{"compound": "AlBaGaTe4", "space_group": "No. 125", "system": "(100) facet, 4.2 Å film", "method": "r2SCAN+D4", "electron affinity [eV]": 3.30}
{"compound": "fluorite-type PtSn2", "space_group": "No. 225", "system": "Fe(Sn) center, 1 in 16", "method": "LDA", "remark": "doubtful: it includes the strain energy of another functional's geometry", "substitutional energy [eV]": 1.54}
{"compound": "Rb2MoO2S2", "space_group": "C2/c", "system": "(001) surface, 4.2 Å film", "method": "LDA", "ionization potential [eV]": 5.64}
{"compound": "TiZn4Zr", "space_group": "No. 216", "system": "In(Zn) center, 1 in 16", "method": "PBEsol+DMFT", "largest long-lived d-shell local moment in the paramagnetic state [μ_B]": 1.136, "largest equal-time local magnetic moment of any d shell [μ_B]": 1.972}
{"compound": "AgBaZn2", "space_group": "No. 166", "system": "(11-20) facet, 9.0 Å film", "method": "HISS+SOC", "DOS within ~0.2 eV of EF [states/eV per atom]": 0.511}
{"compound": "La3Pt2Si4", "space_group": "C2/m", "method": "r2SCAN", "shortest interatomic contact [angstrom]": 2.394}
{"compound": "dysprosium aluminate perovskite", "method": "PBEsol", "maximum site-projected spin moment [μ_B]": 4.837, "measured": "ordered moment 9.2 μB (orthorhombic perovskite, for Dy)"}
{"compound": "Rh4Ni", "space_group": "I4/mmm", "system": "(101) surface, 7.9 Å film", "method": "PET-OMat-S (machine-learned potential)", "surface formation energy [J/m2]": 2.31}
{"compound": "Ge4Si3Sn5", "space_group": "No. 8", "system": "V(Ge)⁰ center (next to 2 Ge and 2 Si), 36-atom cell", "method": "optB88-vdW", "DOS within ~0.4 eV of EF [states/eV per atom]": 0.184}
{"compound": "strontium metavanadate", "space_group": "No. 12", "method": "r2SCAN+D3(BJ)", "hole eff. mass (directional harmonic avg.) [m_e]": 1.599}
{"compound": "AsIn6P2Sb3", "space_group": "No. 25", "method": "MS-B86bl", "calculated highest occupied to lowest unoccupied eigenvalue gap [eV]": 0.000}
{"compound": "Ag3AlO6Sc2", "space_group": "No. 12", "method": "MACE-MPA-0+D3(BJ) (machine-learned potential)", "incompressibility [GPa]": 139}
{"compound": "TaSi7C8", "space_group": "Cm", "system": "neutral Si-on-C antisite (site 2 of 8), 32-atom cell, from the pure elements", "method": "r2SCAN+SOC", "E_form [eV]": 4.20}
{"compound": "BRh6Sc2", "space_group": "No. 225", "system": "V(B)⁰ center, 36-atom cell", "method": "SCAN+rVV10", "DOS within ~0.4 eV of EF [states/eV per atom]": 0.729}
{"compound": "Zr8N2O", "space_group": "C2/m", "system": "neutral N vacancy, 33-atom cell, from the pure elements", "method": "PET-MAD-S 1.6 (machine-learned potential)", "E_form [eV]": 4.44}
{"compound": "sodium bifluoride", "space_group": "No. 58", "system": "V(H)⁰ center, 32-atom cell", "method": "M06-SX", "remark": "doubtful", "calculated largest Eg near the Fermi energy [eV]": 5.096}
{"compound": "MoPt3Ni3", "space_group": "P63/m", "system": "neutral Ni vacancy, 28-atom cell, from the pure elements", "method": "optPBE-vdW", "remark": "doubtful: it includes the strain energy of another functional's geometry", "E_form [eV]": 1.05}
{"compound": "La2NbO8Ta", "space_group": "No. 5", "system": "V(O)⁰ center (site 2 of 4), 24-atom cell", "method": "GW (G₀W₀@PBEsol)", "calculated largest Eg near the Fermi energy [eV]": 2.694, "calculated highest occupied to lowest unoccupied eigenvalue gap [eV]": 2.148}
{"compound": "Co3FeNi2", "space_group": "No. 156", "system": "(11-20) facet, 7.4 Å film", "method": "HSE06", "remark": "doubtful: it includes the strain energy of another functional's geometry", "surface formation energy [J/m2]": 1.79}
{"compound": "Ca2Ir3Si", "space_group": "R-3m", "system": "neutral Si vacancy, 24-atom cell, from the pure elements", "method": "BLYP", "remark": "doubtful: it includes the strain energy of another functional's geometry", "E_form [eV]": 2.53}
{"compound": "AlAs6Ga2In3", "space_group": "No. 3", "system": "Pb(In) center (site 2 of 2), 1 in 6", "method": "optB88-vdW", "calculated highest occupied to lowest unoccupied eigenvalue gap [eV]": 0.000}
{"compound": "Ca2IrLa", "space_group": "No. 62", "system": "(010) facet, 14.4 Å film", "method": "PET-MAD-S 1.6 (machine-learned potential)", "surface formation energy [J/m2]": 0.61}
{"compound": "Ge2Hf3Ni", "space_group": "No. 62", "system": "(100) facet, 10.6 Å film", "method": "MACE-MPA-0 (machine-learned potential)", "surface formation energy [J/m2]": 1.77}
{"compound": "thorium nitride chloride", "space_group": "No. 129", "system": "(101) facet, 10.5 Å film", "method": "HSE06", "ionization potential [eV]": 5.64}